Computed values

Ga5N2P2Sb in R3m, no. 160 by mBEEF (remark: doubtful) -> density of states within about 0.2 eV of the Fermi level 0.161 states/eV per atom